First-principles data

With r2SCAN on r2SCAN+rVV10 geometries, we obtain for a surface Ir atom (bonded to 9 Ir, and to O of the adsorbate; 1.2 Å below the adsorbate-free surface's top heavy atom) beside intact adsorbed EtOH on Ir(111)-(2×2) with 0.25 ML of O in fcc sites (coverage 0.98 per nm²) a Q_Bader of Ir (ground state) of 0.13 e and a QTAIM charge of Ir in the presence of the core hole, including the hole's charge of -0.04 e.